Computed values

Q: What does r2SCAN+rVV10 give for the reaction O-GeF3* + H2O → O-GeF2(OH)* + HF (co-reactant's ligand exchange; following O-H* + GeF4 → O-GeF3* + HF; the grafted Ge is bonded to one O of the surface) on (101)-oriented alpha-cristobalite SiO2 with a silanol number of 4.9 OH/nm2 (all single silanols) (in-plane supercell area of 1.63 nm²)?
A: The zero-point correction to the barrier height measured from the adsorbed reactants is -0.13 eV, the vibrational zero-point contribution to the saddle-point energy relative to the reactants at infinite separation is 0.01 eV, the zero-point correction to the adsorption energy of the unreacted molecule is 0.14 eV and the zero-point energy correction to the reaction energy (separated reactants to separated products) is 0.01 eV.

Q: What does DD-RSH-CAM give for Er on In's site in ZnInGaO4 (R3m) (remark: this charge state isn't settled)?
A: The nearest-neighbour Er–O distance, charge state +2 is 2.14 angstrom and the off-center distance of the Er dopant, charge state +2 is 0.38 angstrom.

Q: What does optB88-vdW on rev-vdW-DF2 geometries give for an ordered monolayer of the carboxylic acid C13H23F3O2 (R-COOH → RCOO* + ½ H2, R = 12,12,12-trifluorododecyl) on bare Pt(111) (4.28 molecules per nm², 2 per cell) (remark: not checked against measurements; noisy by about 0.05 eV)?
A: The substrate work function before coating is 6.00 eV.

Task: estimate the PBEsol result for m-ZrO2 (space group P21/c) with Al substituting 12.5% of the cations, 3.12% of the O sites vacant for charge compensation and the dopants clustered on adjacent sites (relaxed lattice, Zr28Al4O62 simulation cell) (remark: not checked against measurements).
Answer: shortest pseudocubic lattice parameter 5.100 angstrom, intermediate edge length of the pseudocubic cell 5.144 angstrom and max(a_pc, b_pc, c_pc) 5.275 angstrom

Task: estimate the ωB97X-D3(BJ) result for gaseous ScCp2.
Answer: molecular dipole moment 0.02 D

Task: estimate the RPBE at r2SCAN's lattice result for the Al_Si–H_i complex in zircon-type ZrSiO4 (charge 0, C1 symmetry, local vibrational mode: the highest of 4, mainly a stretch of O-H) (remark: rough, as the stretch pulls hard on its neighbours).
Answer: ν_harm 3257 cm^-1

Q: What does PBE0-D3(BJ)/SMD//B3LYP-D4 give for Si–O bond cleavage in Si(OH)F2-OSiH3 (a cluster model of SiO2) by F⁻ in aqueous solution (4 additional explicit water molecules, 1 M etchant, associative mechanism) (remark: this method missed its lab check; in ωB97M-V/SMD it lies below a neighboring minimum, so is no barrier from that side; the vibrations don't confirm a saddle)?
A: The Gibbs energy of activation Δ‡G for TS1 measured from the isolated reactants (formation of the Si-F bond, 25 °C) is 16.9 kJ/mol.

Q: What does HSE06 give for N on O's site next to P on Ge's site in alpha-quartz GeO2 (P3121) (in its lowest form at each charge) (remark: not checked against measurements)?
A: The relaxation volume ΔV_rel of the 0 charge state is -9.3 Å³, the slope of the defect formation energy versus biaxial strain in the (001) plane (tensile positive) for charge state 0 is 22 meV/%, the rate of change of the formation energy with uniaxial-stress tensile strain along [100], q = 0, lowest value over orientations is -4 meV/% and the maximum ∂E_form/∂ε over orientations, uniaxial tension along [100] with lateral relaxation, charge state 0 is 21 meV/%.

Q: What does rev-vdW-DF2 give for the band of the umbrella of GeH3 bonded to Ge (one mode per cell) at the reacting site after the step Ge2H6(g) → Ge2H5* + H* (at the two atoms of one dimer (bare Ge and bare Ge)) on otherwise H-covered Si(001)-2×1 (2.4 nm² cell) (remark: not checked against measurements; the product may have lower forms)?
A: The IR intensity per cell from the dynamic dipole normal to the surface is 1.6 km/mol.

Q: What does r2SCAN+rVV10 give for the reaction Si-H + H2 → Si-H + H2 of one molecule with one Si-H bond in amorphous hydrogenated silicon carbonitride (a-SiCN:H) containing 21 at.% hydrogen (Si46N32C26H28 model) (at one 1.49 Å bond picked as typical, with the attacked Si bonded to 1 H, 2 N and 1 C, and the leaving H to 1 Si, in the product) (remark: the glass is a bond-switching model)?
A: The separation between the Si under attack and the incoming molecule's attacking H is 1.49 angstrom.

Q: What does HSE06-D3(BJ)//r2SCAN+rVV10 give for the ligand transfer F* + CCl4 → Cl* + CFCl3, which hands Cl to a top La atom (originally bonded to 9 F) on (0001) LaF3 (surface area of 1.33 nm² per cell) (remark: not checked against measurements)?
A: The pre-reaction adsorption energy, negative for a bound state is -0.61 eV.

Task: estimate the r2SCAN on HSE06 geometries result for the point defect Lu_Hf in ferroelectric orthorhombic hafnia (charge 0, spin 1/2, about C1 symmetry, nucleus: Lu with 7 O at 2.13 to 2.43 Å, part of the defect, 4.66 Å from the atom with the most spin) (remark: a lower, rearranged state exists; the defect's images may have set the spin's place; the electron may be partly the host's own; the isotropic part lacks core polarization).
Answer: isotropic ¹⁷⁵Lu hyperfine coupling a 3.52 MHz and anisotropic ¹⁷⁵Lu hyperfine constant b (A∥ = a + 2b) 12.0 MHz

Task: estimate the HISS + transition-state theory with r2SCAN prefactors result for V_OH defect (one H inside an O vacancy) in a-In-W-Zn-O with In:W:Zn = 3:1:2 (averaged across sites) (remark: a learned potential made the glass; not checked against measurements).
Answer: log10 of the hop rate (s⁻¹) for the lowest-barrier jump of metal-bound H to form a hydroxyl, charge state +1, 100 °C -2.9, log10 of the hop rate (s⁻¹) for the lowest-barrier jump of metal-bound H to form a hydroxyl, charge state +1, 250 °C 1.6 and log10 of the hop rate (s⁻¹) for the lowest-barrier jump of metal-bound H to form a hydroxyl, charge state +1, 400 °C 4.2

Q: What does r2SCAN give for a Zn atom (bonded to 5 O at 2.02 to 2.16 Å) in amorphous Ga-Zn oxide (Ga:Zn = 5:1) (defect-free, quenched sample 8) (remark: such values missed their lab check; a learned potential made the glass)?
A: The ⁶⁷Zn quadrupolar coupling constant C_Q is 11.5 MHz and the electric-field-gradient (EFG) asymmetry η is 0.46.

Task: estimate the optB86b-vdW result for an antiparallel bilayer of GaSe-type AlSe on ZrS2 midway between AbC AccA and AbC BaaB stacking (site letters run upward, cations lowercase and anions uppercase, layers constrained to equal in-plane lattice constants) (remark: not checked against measurements; sensitive to the choice of valence shells).
Answer: energy relative to AbC AccA stacking 19.30 meV per unit cell and perpendicular distance between facing atomic planes of neighbouring layers 3.213 angstrom

Task: estimate the rev-vdW-DF2 with spin-orbit coupling result for a bilayer of HfSSe (Se-Hf-S from the bottom) on HfSe2 in AbC BaC stacking (sites lettered from the bottom, anions in capitals, strained to a common lattice) (remark: not checked against measurements).
Answer: zone-center VBM energy with the top-side vacuum level set to zero -5.442 eV, projected weight of the highest-energy valence band state on layer 1 from the bottom 99 %, projected weight of the highest-energy valence band state on layer 2 from the bottom 1 %, conduction band minimum at M relative to the top vacuum level -5.251 eV, layer-resolved CBM weight (layer 1, numbered bottom to top) 96 % and layer-resolved CBM weight (layer 2, numbered bottom to top) 4 %

Task: estimate the PBEsol result for the band of the rock of CH3 bonded to O (2 modes per cell) at the reacting site before the step OMe* → H2C=O* + H* (earlier: OMe is adsorbed alone) on clean (0001) surface of ruthenium (in-plane cell area of 1.0 nm²) (remark: not checked against measurements).
Answer: IR intensity per cell from the dynamic dipole normal to the surface 0.0 km/mol

Task: estimate the RPBE//rev-vdW-DF2 result for the reaction ScCp2Cl* + Si* → ScCp2* + SiCl* on Sc/Si-terminated ScSi(010) (axes c < a < b) (remark: this method puts whole depositions too far uphill; a bond is so stretched that an adsorbate may be little more than its pieces).
Answer: energy of reaction with all species adsorbed separately 1.14 eV

Task: estimate the ωB97M-V/SMD//B3LYP-D4 with 12 explicit outer waters and a learned potential's vibrations result for the aqueous conversion of [Ce(P2O7)(H2O)6]⁻ (dodecahedral, doublet, ligand bound by 2 phosphoryl O) to [Ce(P2O7)(H2O)6]⁻ (square antiprismatic, doublet, ligand bound by 2 phosphoryl O) (ligand, in any protonation state: pyrophosphate) (remark: not checked against measurements; unsure by about 10 kJ/mol).
Answer: standard Gibbs energy change (ΔG°, 25 °C) 19.0 kJ/mol

Task: estimate the B2GP-PLYP-D3(BJ)//ωB97X-D3(BJ) result for gaseous ZrH3 (name: zirconium trihydride) (remark: this method's mean absolute error is over its lab check's limit; a ground state's spin is unsure).
Answer: AEA 0.63 eV

Q: What does r2SCAN give for a Ge dangling bond (backed by two Ge and one Si) with added NH2 near the interface of SiO2 on relaxed Si0.25Ge0.75(001) (0.5 Å into the Si0.25Ge0.75 from interface 2) (remark: one site in one model; this method missed its lab check)?
A: The N-H bond length, charge state 0 is 1.011 angstrom, the harmonic N-H stretch wavenumber, charge state 0 is 3580 cm^-1, the anharmonic N–H stretch-mode frequency at charge state 0 is 3442 cm^-1, the harmonic N–deuterium stretch wavenumber, q = 0 is 2616 cm^-1 and the ν_anh(N-D), charge 0 is 2541 cm^-1.

Task: estimate the harmonic transition-state theory on optB88-vdW//rev-vdW-DF2 result for IrCl(CO)3* scission to Ir(CO)3* + Cl* on Si-terminated IrSi (011) (axis convention b < a < c) precovered by 19.1 Ir nm⁻² (in-plane cell area 1.57 nm²) (remark: the same calculation in rev-vdW-DF2 missed its lab check on clean surfaces' barriers; may be too fast, as any rise to the separated fragments isn't counted).
Answer: log₁₀ of the surface reaction probability per collision from the gas phase at 300 °C 0.0

Q: What does transition-state theory on RPBE//r2SCAN+rVV10 give for the ligand transfer F* + TiCl4 → Cl* + TiFCl3, which hands Cl to a top Sn atom (originally bonded to 6 F; already with 2 Cl in place of as many F) on (001) SnF4 (surface area of 1.65 nm² per cell) (remark: r2SCAN+rVV10 missed its lab check on barriers; a higher saddle may lie on the way; a lower path may exist)?
A: The log10 of the rate per empty site in s⁻¹ for gas-phase reactant at 1 Torr crossing the barrier at 150 °C is -13.0, the log10 of the rate per empty site in s⁻¹ for gas-phase reactant at 1 Torr crossing the barrier at 250 °C is -10.6 and the log10 of the rate per empty site in s⁻¹ for gas-phase reactant at 1 Torr crossing the barrier at 350 °C is -8.9.

Q: What does HSE06 give for the point defect Be_B in h-boron nitride (at the measured lattice, charge 0, spin 1/2, about C2v symmetry, nucleus: N with 3 B at 1.44 to 1.45 Å, 4.24 Å from the atom with the most spin)?
A: The p-projected spin magnetization within the atom's PAW sphere is 0.031 electrons.